First-principles data

According to MACE-MPA-0 (machine-learned potential), Li2La4AgAuO4Se4 (space group I-42m) has a transverse speed of sound in a polycrystal of 2.100 km/s and an elastic Debye temperature of 259.7 K.
According to PET-MAD-S 1.6 (machine-learned potential), orthorhombic BeCd3Se2Te2 (space group Cmm2) has a transverse speed of sound in a polycrystal of 1.869 km/s and an elastic Debye temperature of 204.2 K.